DFT results

N on O's site next to a vacancy of O in MgO (space group Fm-3m) (charge -1, atom: Mg with 1 N at 2.05 Å and 4 O at 2.11 to 2.16 Å, 2.1 Å from the defect) was studied in HSE06 ΔSCF on r2SCAN geometries (remark: such values missed their lab check, which had only other elements; the frozen core may make Mg's shifts 10 to 20% too large), where its Mg 2p binding energy shift with respect to the pristine bulk equals -1.30 eV.